{"compound": "W-Ir-Co compound WIr₃Co₂", "space_group": "C2/m, No. 12", "system": "-1.5% uniaxial strain along [001]", "method": "PBEsol+DMFT", "calculated VBM–CBM gap [eV]": 0.00}